| Formula | Space group | Case | Method | Remark | Result |
|---|---|---|---|---|---|
| Cd5HgS6 | P3m1, No. 156 | keeping the Cd5HgSe6 lattice | DFT-PBEsol | - | average nearest-neighbour interatomic distance 2.634 Å; average nearest-neighbor distance at the 4-coordinate S site 2.638 Å |
| HfSSe | P3m1, No. 156 | - | DFT (LDA) | without LO-TO splitting | highest optical phonon frequency at Γ 305 cm^-1 |
| LiTi2O4 spinel | - | - | MACE-MPA-0 (machine-learned potential) | - | formation enthalpy -3.00 eV/atom |
| BeGa2P2S | P-6m2, No. 187 | - | revTPSS | - | electronic density of states near the Fermi level (within about 0.2 eV) 0.148 states/eV per atom |